Formula & Space group & Case & Method & Remark & Total magnetic moment per atom [μ_B/atom] \\
\hline
ScSbFe2O6 & R3 & - & DFT-LDA & not the ground state & 0.80 \\
Co₅Si (cobalt silicide) & Cmmm & - & GGA-PBEsol & - & 0.92 \\
Y2TiNbGe2 & P-4m2 & - & r2SCAN+D3(BJ) & - & 0.13 \\
Ca2Co3Cu & R-3m & - & HSE & - & 0.74 \\
Mn-Ir-Co-Pb compound MnIrCoPb & F4̄3m & at 12 GPa & PBEsol+SOC & - & 1.25 \\
MnInCd & Pmmm & on the lattice of MnInAl & r²SCAN & - & 0.00 \\
Mn-Ni compound MnNi₅ & Cmmm & - & HSEsol & - & 1.28 \\
V-Mn-Al compound V₂Mn₃Al & Cmmm & +1.6% uniaxial strain along [100], other dimensions held & r2SCAN+rVV10 & doubtful & 0.68 \\
VS₂ (vanadium sulfide) & R3̄m & - & LDA (VWN) & - & 0.00 \\
FeCaSrBaS₆ & F4̄3m & - & optB88-vdW+SOC & - & 0.30 \\
Ta2Fe2MoNi & C2/m & - & HSE & - & 1.10 \\
Cs₂KCuF₆ (cesium potassium copper fluoride) & Fm3̄m & -0.8% biaxial strain in the (111) plane & AK13 & - & 0.20 \\
Mn-Pd compound Mn₇Pd & Im3̄m & - & HSEsol & - & 3.75 \\
Rb2MnI5Br & I4mm & - & r2SCAN+rVV10 & - & 0.35 \\
Mg-Ru-Al compound MgRuAl & Pmmm & - & r²SCAN & - & 0.10 \\
Ba₃NiO₄ (barium nickel oxide) & R3̄c & +1.2% uniaxial strain along [11-20] & HSE & - & 0.25 \\